DFT results

compound, space group, theory, result
KNa(O2)3, "P-1, #2", DFT-r2SCAN, second-order elastic constant C45 4.1 GPa; second-order elastic constant C46 1.0 GPa; second-order elastic constant C56 1.1 GPa
YMg3Pt, P21/m, DFT-r2SCAN, Fermi-level density of states g(EF) in the presence of SOC 0.50 per eV per atom; cohesive energy per atom with spin-orbit coupling (SOC) 3.43 eV per atom
Fe3(PO4)2(OH)3, "Pbcn, #60", DFT-HSE06, calculated energy gap 3.51 eV
D023 Cu3Zn, I4/mmm, DFT-r2SCAN, "optical dielectric constant (real part, 633 nm) -16; imaginary relative permittivity (2nk) at 633 nm 3.1"
SrYAgTe2Se, "Cmcm, #63", r2SCAN+rVV10, bulk modulus divided by modulus of rigidity 1.79; compressional wave velocity 3.71 km s⁻¹; sound velocity vT (shear mode) 2.10 km s⁻¹; average speed of sound 2.33 km s⁻¹; θD 227 K; κ_min 0.47 W m⁻¹ K⁻¹
BaRh3GeB, "Cmcm, #63", DFT-r2SCAN, "Ge 4p electron count per atom (filled states) 2.8; germanium 4p band centre (filled states only, Fermi level at zero) -3.09 eV; B 2p electron count per atom (filled states) 2.3; boron 2p band centre (filled states only, Fermi level at zero) -4.18 eV"
Pd2PtAl, "Fmmm, #69", DFT-r2SCAN, G-modulus 48.7 GPa; Young's modulus 135 GPa; Poisson's ratio ν 0.38; theoretical density 12.3 g/cm^3; bulk modulus (K) 192 GPa; universal anisotropy index (5G_V/GR + KV/KR − 6) 2.1
K4Ag2AsP, "Amm2, #38", r2SCAN+rVV10, hull distance 1 meV/atom; E_coh per atom 2.54 eV per atom; theoretical density 3.52 g/cm^3
Ra6S5, "C2/m, #12", r2SCAN+rVV10, Fermi-level density of states 0.34 per eV per atom
Cu11Ga3, Amm2, DFT-r2SCAN, V/N 12.0 Å³ per atom
Tl2Hg(SeO3)2, "R-3m, #166", DFT-r2SCAN, Bader partial charge averaged over Tl sites 0.82 e; Bader partial charge averaged over Hg sites 1.13 e; Bader partial charge averaged over Se sites 1.96 e; Bader partial charge averaged over O sites -1.11 e
W2MoTe4Se2, "P3m1, #156", r2SCAN+rVV10 shifted to the HSE06 gap, ordinary refractive index at 589 nm 4.86; index of refraction for c-polarized light (589 nm) 3.72
Na3MoO4F, "Pnma, #62", r2SCAN shifted to the HSE06 gap, static refractive index n(0) 1.68; electronic part of the relative permittivity (εel) 2.84; n at 589 nm 1.71; Δn(λ → ∞) 0.003; birefringence at 589 nm 0.004; Abbe coefficient 34
Y3Te2Se, "C2/m, #12", r2SCAN+rVV10, Fermi-level density of states g(EF) in the presence of SOC 0.38 per eV per atom
Sc5Ir4Pt, "P4/mmm, #123", DFT-r2SCAN, "resistivity × MFP, worst axis 33.3 ×10⁻¹⁶ Ω m²"
La5Zn, C2/m, DFT-r2SCAN, nearest-neighbour La–Zn distance 3.18 Å; shortest La–La bond length 3.56 Å
C36H30Cl4O2P2Ti, "P-1, #2", r2SCAN+rVV10 shifted to the HSE06 gap, photon energy at which the direct absorption coefficient reaches 1 μm⁻¹ 3.75 eV; calculated optical absorption onset relative to Eg 0.12 eV; photon energy at which the direct absorption coefficient reaches 10 μm⁻¹ 3.89 eV; α_direct at λ = 589 nm 0.00 per μm; photovoltaic efficiency limit of a 0.5 μm film from direct optical transitions 0.4 %
Li2InSbI6, R-3, r2SCAN+rVV10, Vzz(Li) 0.00 ×10²¹ V/m²; Vzz(In) -2.25 ×10²¹ V/m²; electric field gradient asymmetry η at the indium nucleus 0.00; magnitude of the In quadrupole coupling constant 41.9 MHz; frequency of the uppermost In NQR line 6.99 MHz; Vzz(Sb) 1.05 ×10²¹ V/m²
LaAuN, P4/nmm, DFT-r2SCAN, "optical dielectric constant (real part, 633 nm) 6.0; imaginary relative permittivity (2nk) at 633 nm 10"
SrIrAs, I41md, DFT-r2SCAN, Fermi-level density of states 0.48 per eV per atom
LaIrSi, "P2_13, #198", DFT-r2SCAN, reflectivity for light of wavelength 450 nm 46 %; reflectivity for light of wavelength 550 nm 51 %; reflectivity for light of wavelength 633 nm 52 %; reflectivity for light of wavelength 650 nm 53 %
Ba2P2TeO9, "P-1, #2", DFT-r2SCAN, Ba 5p electron count per atom (filled states) 5.9; barycentre of the filled part of the Ba 5p band referenced to the valence band edge Ev -10.14 eV; P 3p electron count per atom (filled states) 1.1; barycentre of the filled part of the P 3p band referenced to the valence band edge Ev -4.71 eV; Te 5s electron count per atom (filled states) 1.5; barycentre of the filled part of the Te 5s band referenced to the valence band edge Ev -8.49 eV
Sr2CaAg9, "R-3m, #166", DFT-r2SCAN, reflectivity for light of wavelength 450 nm 70 %; reflectivity for light of wavelength 550 nm 78 %; reflectivity for light of wavelength 633 nm 81 %; reflectivity for light of wavelength 650 nm 82 %
Na2LiAlP2, Cmce, DFT-r2SCAN, bulk modulus divided by modulus of rigidity 1.42; compressional wave velocity 6.37 km s⁻¹; sound velocity vT (shear mode) 3.84 km s⁻¹; average speed of sound 4.25 km s⁻¹; θD 476 K; κ_min 1.1 W m⁻¹ K⁻¹